Ta at the coincidence interface of Ru(0001) with β-Si3N4(0001), one solute atom per 1.58 nm², matched at 25:3 surface cells, rotated by 30°, Si3N4 strained by 2.6% and 2.6% / r2SCAN (remark: this method missed its lab check; an idealized interface, with no sites tried inside the Si3N4; includes a transfer of charge that parted faces wouldn't have) / Rice-Wang ΔW_sep per solute, solute retained on the cleaved Si3N4 surface (< 0 embrittling) 2.00 eV / solute effect on work of separation, ΔW_sep per unit area, solute on the Si3N4 cleavage surface 0.20 J m⁻²
wurtzite AlN co-doped with Sr (4.17% of cation sites) and Ge (4.17% of cation sites), stress-free, Al44Sr2Ge2N48 SQS supercell, one configuration / PBEsol / open-circuit LA velocity along c, vL^D 10.09 km s⁻¹
amorphous MgSiO3, reaction Si-O + NH3 → Si-NH2 + H-O of one molecule with one Si-O bond, mean over 3 typical bonds / rev-vdW-DF2 on r2SCAN+rVV10 geometries (remark: barely checked against measurements; a learned potential made the glass; probably about 0.2 eV too low, to judge by coupled cluster on molecules; the search is unsure in glasses with a metal; at some sites the attacked bond doesn't fully break; includes the molecule's move from another atom, where it may react more easily) / ΔE‡ relative to the molecule's lowest minimum beside the bond 2.23 eV
InF3(01-12), ligand transfer F* + Hacac → acac* + HF, which hands acac to a top In atom (originally bonded to 6 F), 1.17 nm² cell / transition-state theory on rev-vdW-DF2//r2SCAN+rVV10 (remark: r2SCAN+rVV10 missed its lab check on barriers; the barrier may be largely the molecule's release from another site; the products lie above the transition state) / log10 of the surface reaction rate constant in s⁻¹ at 150 °C, from the adsorbed state 6.1 / log10 of the surface reaction rate constant in s⁻¹ at 250 °C, from the adsorbed state 7.5 / log10 of the surface reaction rate constant in s⁻¹ at 350 °C, from the adsorbed state 8.5
(20-21)[1-210] symmetrical tilt boundary in hexagonal close-packed titanium / r2SCAN (remark: this method missed its lab check) / grain boundary energy (γgb) 0.504 J m⁻² / excess volume per unit area -0.04 angstrom
α-quartz silica, defect pair of the O vacancy and B incorporated on the Si sublattice (VO–BSi), charge 0, spin 1/2, about C1 symmetry, nucleus: O with 2 Si at 1.61 to 1.63 Å, 1.63 Å from the atom with the most spin / r2SCAN on HSE06 geometries / CQ(¹⁷O) -4.94 MHz / N↑ − N↓ in the atom's Voronoi cell 0.076 electrons
amorphous In2O3, O atom (bonded to 3 In at 2.04 to 2.24 Å), defect-free, quenched sample 2 / r2SCAN (remark: such values missed their lab check; a learned potential made the glass) / C_Q(¹⁷O) -4.01 MHz / η (EFG) 0.65
ZrNi2 (Fd-3m), at the r2SCAN equilibrium geometry / r2SCAN with spin–orbit coupling (remark: the lattice has imaginary phonons at 295 K in one or more functionals) / Sharvin conductance per unit area through the (001) plane 0.660 ×10¹⁵ S/m² / Sharvin conductance per unit area through the (110) plane 0.692 ×10¹⁵ S/m² / Sharvin conductance per unit area through the (111) plane 0.705 ×10¹⁵ S/m²